crystal  symmetry  system  theory  remark  overall ΔE per removed atom [eV]
bare (0001) face of alpha-phase Al$_2$O$_3$  -  reaction Al* + 3 HCl(g) + 2 NH3(g) → Al vacancy holding 3 H + AlCl3(NH3)2(g) at a top Al atom (originally bonded to 3 O), periodic surface cell, 1.37 nm² in area  ωB97M-V//r²SCAN+rVV10  not checked against measurements  -3.87
(10$\bar{1}$4) facet of CoCl$_2$  -  reaction Co* + 2 Cl* + en(g) → Co vacancy + CoCl2(en)(g) (en = ethylenediamine) at a top Co atom (originally bonded to 5 Cl), periodic surface cell, 1.49 nm² in area  RPBE//r²SCAN+rVV10  not checked against measurements  -0.60
HfF$_4$(100) with a single extra HfF$_4$ formula unit  -  reaction Hf* + 4 F* + 2 Al(CH3)3(g) → HfF2(CH3)2(g) + 2 AlF(CH3)2(g) at the added Hf atom (originally bonded to 6 F), periodic surface cell, 1.52 nm² in area  HSE06-D3(BJ)//r²SCAN+rVV10  r2SCAN+rVV10 missed its lab check on which materials etch  2.06
(10$\bar{1}$4) facet of NiCl$_2$  -  reaction Ni* + 2 Cl* + 2 CH3SH(g) → Ni vacancy + Ni(SCH3)2(g) + 2 HCl(g) at a top Ni atom (originally bonded to 5 Cl), periodic surface cell, 1.44 nm² in area  r²SCAN+rVV10  this method missed its lab check on which materials etch; another spin state is close in energy  4.18
ScF3(100) at its fivefold site  -  reaction Sc* + 3 F* + 3 Hacac(g) → Sc vacancy + Sc(acac)3(g) + 3 HF(g) at a top Sc atom (originally bonded to 5 F), 1.62 nm² cell  r²SCAN+rVV10  this method missed its lab check on which materials etch; the vacancy's form may be peculiar to r2SCAN+rVV10  4.13
periodic bulk crystal of HfF$_4$  C2/c  etch reaction HfF4(s) + CH4(g) → HfF3(CH3)(g) + HF(g)  RPBE//r²SCAN+rVV10  only r2SCAN+rVV10 has a lab check's verdict  2.68
a-HfO$_2$ with 6.7 F/nm²  -  reaction Hf* + 4 F* + Hhfac(g) → Hf vacancy + HfF3(hfac)(g) + HF(g) at a top Hf atom (originally bonded to 5 F and 1 O), periodic surface cell, 1.19 nm² in area  HSE06-D3(BJ)//r²SCAN+rVV10  r2SCAN+rVV10 missed its lab check on which materials etch; one patch of a glass that a learned potential made; the surface is metastable, as it has a lower form  3.87
a-AlF$_3$  -  reaction Al* + 3 F* + 3 HI(g) → Al vacancy + AlI3(g) + 3 HF(g) at a top Al atom (originally bonded to 5 F), periodic surface cell, 1.39 nm² in area  rev-vdW-DF2//r²SCAN+rVV10  r2SCAN+rVV10 missed its lab check on which materials etch; one site of one small amorphous model  4.70
GaF$_3$(01$\bar{1}$2) (6-fold coordinated site)  -  reaction Ga* + 3 F* + Hhfac(g) → Ga vacancy + GaF2(hfac)(g) + HF(g) at a top Ga atom (originally bonded to 6 F), periodic surface cell, 2.01 nm² in area  HSE06-D3(BJ)//r²SCAN+rVV10  r2SCAN+rVV10 missed its lab check on which materials etch  3.29
periodic bulk crystal of SnF$_4$  I4/mmm  etch reaction SnF4(s) + H2(g) → SnHF3(g) + HF(g)  rev-vdW-DF2//r²SCAN+rVV10  only r2SCAN+rVV10 has a lab check's verdict  1.54
periodic bulk crystal of LiF  Fm-3m  etch reaction LiF(s) + HNMe2(g) → Li(NMe2)(g) + HF(g)  r²SCAN+rVV10  -  4.73
F-terminated β-Ga$_2$O$_3$(010) (11.6 F/nm²)  -  reaction Ga* + 3 F* + 2 SiH4(g) → Ga vacancy + GaH2F(g) + 2 SiH3F(g) at a top Ga atom (originally bonded to 3 F and 2 O), periodic surface cell, 1.37 nm² in area  HSE06-D3(BJ)//r²SCAN+rVV10  r2SCAN+rVV10 missed its lab check on which materials etch; the surface is metastable, as it has a lower form  3.13
InF3(01-12)  -  reaction In* + 3 F* + Hacac(g) → In vacancy + InF2(acac)(g) + HF(g) at a top In atom (originally bonded to 6 F), 1.17 nm² cell  r²SCAN+rVV10  this method missed its lab check on which materials etch  4.13
periodic bulk crystal of In$_2$O$_3$  Ia-3  etch reaction 1/2 In2O3(s) + 3 HCl(g) + CO(g) → InCl3(CO)(g) + 1.5 H2O(g)  r²SCAN+rVV10  the last uptake includes an O atom's return to its site  -0.47
F-terminated wurtzite ZnO(10$\bar{1}$0) with 11.9 F/nm²  -  reaction Zn* + 2 F* + H(Me2amd)(g) → Zn vacancy + ZnF(Me2amd)(g) + HF(g) (Me2amd = N,N'-dimethylacetamidinate) at a top Zn atom (originally bonded to 4 F and 1 O), periodic surface cell, 1.34 nm² in area  rev-vdW-DF2//r²SCAN+rVV10  r2SCAN+rVV10 missed its lab check on which materials etch; the surface is metastable, as it has a lower form  2.14
bulk MgCl2  R-3m  etch reaction MgCl2(s) + PMe3(g) → MgCl2(PMe3)(g)  RPBE//r²SCAN+rVV10  only r2SCAN+rVV10 has a lab check's verdict  0.64